TiO2 (101) (I4_1/amd)/InGaAs2 (100) [zincblende (110)] was studied in r2SCAN+rVV10 with HSE06 band edges, where its valence band offset ΔEv (positive if lower in InGaAs2) equals -3.25 eV and its conduction band offset ΔEc (positive if lower in InGaAs2) equals -0.22 eV.
BaSnO3 (100)/BaHfN2 (001) was studied in r2SCAN+rVV10 with HSE06 band edges, where its valence band offset ΔEv (positive if lower in BaHfN2) equals -1.68 eV and its conduction band offset ΔEc (positive if lower in BaHfN2) equals -1.24 eV.